Simulation summary

Crystal, System, Method, Remark, Shortest bond from adsorbate F to surface Zr [Å], Shortest bond from adsorbate W to surface O [Å], Shortest donor-H-to-acceptor distance in O-H···F hydrogen bonds from the surface [Å], Largest change in d(W–F) from the free to the adsorbed molecule [Å]
"WF6 on hydroxyl-covered monoclinic ZrO2 (-111) with μ1-OH, bridging OH and H2O densities of 2.3, 2.3 and 2.3 nm⁻², respectively", "non-dissociative adsorption, θ = 0.75 nm⁻²", r2SCAN+rVV10, "partly dissociated, with a bond stretched by over 18%; a bond of the surface opens", 2.14, 1.93, 2.08, 0.365